crystal  space group  functional  result
TiAuIn  P-62m, No. 189  r²SCAN  E_f -0.31 eV/atom
Hf3Se  R3m  r²SCAN  mass density 11.99 g/cm^3; energy relative to competing phases 109 meV atom⁻¹; cohesive energy per atom 5.99 eV/atom; total density of states (TDOS) at E_F 0.67 per eV per atom